{"formula": "α-Al2O3", "sg": "R-3c", "case": "C on O's site next to Y on Al's site, charge -1, spin 1/2, about C1 symmetry, nucleus: O with 4 Al at 1.85 to 1.96 Å, 2.65 Å from the atom with the most spin", "xc": "DFT-HSE06", "¹⁷O A-tensor eigenvalue of smallest magnitude [MHz]": -19.5, "intermediate-magnitude principal value of the ¹⁷O hyperfine tensor [MHz]": -19.6, "largest-magnitude principal value of the ¹⁷O hyperfine tensor [MHz]": -32.4, "core-polarization contribution to the ¹⁷O isotropic hyperfine coupling constant [MHz]": 2.92}
{"formula": "gaseous BF(OH)2", "case": "name: fluorodihydroxyborane", "xc": "binary-encounter-Bethe (BEB) theory on G0W0 levels//ωB97X-D3(BJ)", "remark": "not checked against measurements", "electron-impact ionization rate constant (Maxwellian EEDF, Te = 2 eV) [m³/s]": 2.9e-17, "electron-impact ionization rate constant (Maxwellian EEDF, Te = 3 eV) [m³/s]": 4.1e-16, "electron-impact ionization rate constant (Maxwellian EEDF, Te = 5 eV) [m³/s]": 4.1e-15, "electron-impact ionization rate constant (Maxwellian EEDF, Te = 10 eV) [m³/s]": 3e-14}
{"formula": "α-In2Se3-type In2S2Se monolayer ordered S-In-Se-In-S upward", "case": "in a form with sixfold metals and the middle anion off-centre, on the polar form's lattice", "xc": "DFT-r2SCAN", "remark": "not checked against measurements", "E − E_polar [meV per 5-atom cell]": -25.43}
{"formula": "NbAl3 (niobium trialuminide)", "sg": "No. 139", "case": "D0₂₂-type, tensile strain along [100] with all other stress components relaxed", "xc": "DFT-r2SCAN", "σ_true at 1% tensile strain [GPa]": 2.24, "σ_true at 2.5% tensile strain [GPa]": 5.53, "σ_true at 5% tensile strain [GPa]": 10.7, "σ_true at 7.5% tensile strain [GPa]": 15.4, "σ_true at 10% tensile strain [GPa]": 19.5, "σ_true at 12.5% tensile strain [GPa]": 22.8}
{"formula": "wurtzite GaN", "sg": "P63mc", "case": "Cd on Ga's site next to interstitial Ga, charge +2, atom: Cd with 5 N at 2.05 to 2.43 Å and 5 Ga at 2.40 to 2.62 Å, part of the defect", "xc": "r²SCAN ΔSCF", "remark": "such values missed their lab check, which had only other elements", "Cd 3d core-level binding energy shift relative to substitutional Cd on the Ga site in charge state -1 [eV]": 2.82, "Cd 3d initial-state CLS vs. Cd_Ga (q = -1) [eV]": 2.99, "final-state screening term in ΔEB(Cd 3d) relative to Cd_Ga(q = -1) [eV]": -0.17}
{"formula": "gas-phase adduct of MoClF3 with HF preceding protonolysis to MoF4 and HCl", "case": "multiplicity = 3", "xc": "PW6B95-D3(BJ)//ωB97X-D3(BJ)", "remark": "not checked against measurements", "enthalpy change from the free reactants at 298 K [kJ/mol]": -31.8}
{"formula": "reaction of HOCl with Ge(OH)(SiH3)3 in water to give HCl and Ge(OH)(SiH3)2(OSiH3)", "case": "undissociated solutes at 1 mol L⁻¹ in pure water, no explicit solvent molecules", "xc": "DLPNO-CCSD(T)/CBS//B3LYP-D4 plus ωB97M-V/SMD solvation", "remark": "checked against only a few measurements", "ΔG at 25 °C [kJ/mol]": -356.3}
{"formula": "Pd (palladium)", "sg": "No. 225", "case": "interstitial He diffusion", "xc": "r²SCAN + harmonic transition-state theory", "remark": "not checked against measurements; run without spin, though r2SCAN would give the crystal moments; rough, as the barrier is comparable to kT; most of the impurity would be trapped at vacancies, so a measured diffusivity would be lower", "log10 diffusivity (m²/s, T = 100 °C)": -8.0, "log10 diffusivity (m²/s, T = 400 °C)": -8.0, "log10 diffusivity (m²/s, T = 800 °C)": -8.0, "apparent activation energy of the diffusion coefficient at 400 °C [eV]": -0.01, "log10 D0 (D0 in m²/s, T = 400 °C)": -8.0}
{"formula": "diamond-cubic germanium", "sg": "No. 227", "case": "substitutional W atom, total spin moment of 2 μB in the 0 charge state and 1 μB in the -1 charge state", "xc": "DD-r²SCAN", "remark": "the spin is unsure; such values missed their lab check", "E(q = 0, Req of q = -1) − E(q = 0, Req of q = 0) [eV]": 0.06, "HR factor, q = 0, starting at the q = -1 geometry": 2.9, "effective phonon energy at charge 0, 0/-1 configuration coordinate [meV]": 20, "E(q = -1, Req of q = 0) − E(q = -1, Req of q = -1) [eV]": 0.06, "HR factor, q = -1, starting at the q = 0 geometry": 2.9, "effective phonon energy at charge -1, 0/-1 configuration coordinate [meV]": 20}
{"formula": "O/4H-SiC(11-20) at 14.9 O per nm², starting from the bare surface", "case": "removal of one surface atom as CO2(g), surface unit cell of 1.07 nm²", "xc": "RPBE//r²SCAN+rVV10", "remark": "not checked against measurements; a lower structure may exist; a rebuilt layer, which a real surface needn't reach; an upper bound", "ΔE_rem (minimum over sites found, any ligands supplied by the surface) [eV]": 2.83}
{"formula": "hydroxylated β-Ga2O3(010) surface with 5.8 terminal and 5.8 bridging OH groups per nm²", "case": "O atom (in C2H6GaO3; bonded to O and C) of the adsorbed product of the step O-GaMe2* + O3 → O-GaMe(OOOMe)* (earlier: GaMe3 binds at O-H and loses Me as CH4), adsorbed at an areal density of 0.73/nm²", "xc": "r²SCAN+rVV10", "remark": "the product may have lower forms", "r(O-O) [Å]": 1.41, "O–C bond length [Å]": 1.43, "vertical distance above the highest heavy atom of the adsorbate-free surface [Å]": 1.9}
{"formula": "amorphous ternary oxide containing indium and gallium in a mole ratio of 1 to 5", "case": "O atom (bonded to 1 In and 3 Ga; to 1 In and 2 Ga without the defect; 3.77 Å from the defect) at an O vacancy with two H 4.0 and 5.8 Å away (charge +2; as one H on metal and a hydroxyl; the missing O was bonded to 3 Ga; the metals nearest to the vacant site are Ga at 2.1 Å, Ga at 2.2 Å, Ga at 2.6 Å, Ga at 2.8 Å and Ga at 3.0 Å)", "xc": "HSE06 on r²SCAN geometries", "remark": "such values missed their lab check; a learned potential made the glass; includes a lasting rearrangement of the glass; the sign means little, as η is near 1", "¹⁷O C_Q [MHz]": 2.09}